First-principles data

Compound	Space group	Case	Functional	Remark	Result
SbB3N4	Pmm2	at 1.5 GPa	LDA	-	average DOS within approximately ±0.4 eV of the Fermi level 0.100 states/eV per atom
C2SiTi3	P6_3/mmc, #194	-	r²SCAN	-	average DOS within approximately ±0.4 eV of the Fermi level 0.303 states/eV per atom
δ-MoN	P6_3mc, #186	+2% biaxial strain parallel to (0001)	GGA-PBE	-	average DOS within approximately ±0.4 eV of the Fermi level 0.386 states/eV per atom
FePt2Cu	Pmmm	+1% uniaxial strain along [010]	GGA-PBE	-	average DOS within approximately ±0.4 eV of the Fermi level 0.676 states/eV per atom; maximum local spin moment 3.172 Bohr magnetons
Al5ZnO8 (aluminum zinc oxide)	F-43m, #216	in the unit cell of Fe5ZnO8	vdW-DF-C09	-	average DOS within approximately ±0.4 eV of the Fermi level 0.086 states/eV per atom
CaLaAuSi3 (calcium lanthanum gold silicide)	Amm2, #38	-	LDA	doubtful	average DOS within approximately ±0.4 eV of the Fermi level 0.425 states/eV per atom
Ag-Cu-Sn compound Ag11CuSn4	Fmm2, #42	+3% biaxial strain parallel to (010)	GGA-PBE	-	average DOS within approximately ±0.4 eV of the Fermi level 0.276 states/eV per atom; strain-induced change in total energy 12.03 meV/atom; average in-plane normal stress (+ tensile, − compressive) 3.202 GPa
S4Se4Sn3Ti	C2/m, #12	uniaxial strain ε = +1.2% along [001]	GGA-PBEsol	-	average DOS within approximately ±0.4 eV of the Fermi level 0.313 states/eV per atom; strain-induced change in total energy 0.516 meV/atom; axial stress under uniaxial loading (tensile positive) 0.782 GPa
CCrNTi	Cm, #8	at p = 4.5 GPa	r²SCAN	-	average DOS within approximately ±0.4 eV of the Fermi level 0.155 states/eV per atom; maximum local spin moment 2.264 Bohr magnetons
Nb3WO8 (niobium tungsten oxide)	Cmmm, #65	at p = 12 GPa	optB88-vdW	-	average DOS within approximately ±0.4 eV of the Fermi level 0.434 states/eV per atom
TaC (tantalum carbide)	P3m1, #156	-	GGA-PBEsol	-	average DOS within approximately ±0.4 eV of the Fermi level 0.405 states/eV per atom
parkerite (Bi2Ni3S2)	-	-	GGA-PBEsol	-	average DOS within approximately ±0.4 eV of the Fermi level 0.394 states/eV per atom
VNb5C6	R32	at 3 GPa	rSCAN	-	average DOS within approximately ±0.4 eV of the Fermi level 0.727 states/eV per atom
C5GeSi5Sn	P3m1, #156	-	PW91	-	average DOS within approximately ±0.4 eV of the Fermi level 0.121 states/eV per atom
Ta-Nb-Co compound TaNbCo4	R-3m, #166	ferromagnetically ordered	BLYP	-	average DOS within approximately ±0.4 eV of the Fermi level 1.470 states/eV per atom; maximum local spin moment 0.000 Bohr magnetons
HfZr6TiN8 (hafnium zirconium titanium nitride)	P2/m, #10	-	GGA-PBEsol	-	average DOS within approximately ±0.4 eV of the Fermi level 0.331 states/eV per atom